Computed values

* SnAl4O7 in Pmn2_1: r²SCAN shifted to the HSE06 gap index of refraction for a-polarized light (589 nm) 1.79, refractive index at 589 nm for light polarized along b 1.78, RI at 589 nm (along c) 1.74